Calculated properties

[HSE06] cesium cadmium arsenide CsCd4As3 (space group P4/mmm, #123): calculated band gap = 0.82 eV
[HSE06] calcium gallium tantalum oxide CaGaTaO5 (space group C2/c, #15): calculated band gap = 5.31 eV
[HSE06] Sc4S3O3 (space group C2, #5), in the Ti4S3O3 lattice (remark: doubtful: a control may not isolate what it is meant to, or may not be quite as described): calculated band gap = 2.87 eV
[HSE06] w-BN (space group P6_3mc, #186), uniaxial [11-20] strain of +1.2%: calculated band gap = 6.53 eV; vs measured: unstrained BN (phase not stated): band gap = 6.4 eV (300 K, indirect)
[LDA] Mg2Si2PSbAs2 (space group C2, #5), +1.5% (001) biaxial strain: calculated band gap = 0.95 eV
[PBE0] Sr2ZrTiO6 (space group Pm): calculated band gap = 6.11 eV
[PBEsol] PbMnF6 (space group R-3), on the lattice of PbReF6: calculated band gap = 2.21 eV
[TPSSh] sodium lithium tantalum sulfide Na2LiTaS4 (space group P-42m, #111): calculated band gap = 4.03 eV
[r2SCAN+D4] rubidium lithium zinc sulfide RbLiZnS2 (space group C2/c, #15), +4.5% biaxial (100) strain at constant perpendicular cell length: calculated band gap = 2.90 eV
[optB88-vdW] LaCoP (space group I41md), on the lattice of LaRhP: calculated band gap = 0.00 eV
[HSE06] lead silicide Pb7Si (space group R3m, #160): calculated band gap = 0.00 eV
[HSE06] ordered Zn0.75Hg0.25S (space group Amm2, #38): calculated band gap = 2.24 eV
[r2SCAN+D3(BJ)] In2Ga2SSe3 (space group Pm, #6): calculated band gap = 1.12 eV
[sX-LDA] PbCdSn2Se4 (space group Pmmm), +3.38% shear strain between [100] and [010]: calculated band gap = 0.00 eV
[M06-HF] CdSiN2 (space group I-42d, #122), at p = 2 GPa: calculated band gap = 9.53 eV
[LDA] KTlInNbTe4 (space group I222, #23): calculated band gap = 0.97 eV
[DD-PBE0] CaNa2SiSTe3 (space group Cm, #8): calculated band gap = 2.06 eV
[HSE06] Mg3Zn2Se2Te3 (space group R3m, #160): calculated band gap = 1.88 eV
[r2SCAN] Al2InGa2As5 (space group Cm): calculated band gap = 1.21 eV
[PBEsol] BeZnSn2Sb3P (space group P1, #1) (remark: doubtful: the gap is so narrow that the bands may be crossed or inverted): calculated band gap = 0.04 eV
[HSE06+D3] cubic SrCl2, uniaxial [110] strain of -0.8%: calculated band gap = 6.65 eV; vs measured: unstrained SrCl2 (Fm-3m): band gap = 7.5 eV
[DD-r2SCANH] PtO2F2 (space group P-1, #2): calculated band gap = 2.91 eV
[r2SCAN] Ga2B2N3Sb (space group R3m, #160): calculated band gap = 0.00 eV
[DD-RSH-CAM] Cs2RuO2Cl4 (space group I4/mmm, #139): calculated band gap = 5.25 eV
[TASK] Ag2Au2SnPbO4 (space group C2, #5), -0.5% (001) biaxial strain: calculated band gap = 1.65 eV
[PBEsol0] indium iron fluoride InFeF6 (space group P-1, #2): calculated band gap = 5.83 eV
[SCAN] Mg-Ti-Al compound Mg2TiAl (space group F222, #22): calculated band gap = 0.00 eV
[HSE12] Ir5Ni (space group P4/mmm), +2% biaxial strain in the (110) plane, other dimensions held: calculated band gap = 0.00 eV
[optB86b-vdW+U] calcium nickel oxide CaNi4O8 (space group R-3m, #166), +1.5% (0001) biaxial strain: calculated band gap = 0.55 eV
[DD-r2SCANH] CsNaSeF6 (space group P312, #149): calculated band gap = 8.61 eV
[r2SCAN0] ZnGa2STe2Se (space group P1, #1), +1.6% biaxial (100) strain at constant perpendicular cell length: calculated band gap = 2.59 eV
[r2SCAN] ordered Sr0.5Ca0.5F2 (space group P4/nmm, #129), superlattice with 2/2 periodicity: calculated band gap = 7.67 eV